{"formula": "hexagonal FePt5", "sg": "P-62m, no. 189", "case": "(10-10) facet, film thickness 4.1 Å", "xc": "r²SCAN", "work function [eV]": 5.02}
{"formula": "ZrNb2Te6", "sg": "C2/m", "case": "sheet, 2 layers", "xc": "HSEsol", "work function [eV]": 4.99}
{"formula": "rhombohedral BaPd2Ga", "sg": "R-3m, no. 166", "case": "(11-20) facet, film thickness 6.6 Å", "xc": "HSE", "work function [eV]": 3.10}
{"formula": "tetragonal NbGa", "sg": "I4_1/amd, no. 141", "case": "(001) facet, film thickness 19.7 Å", "xc": "TM", "work function [eV]": 4.05}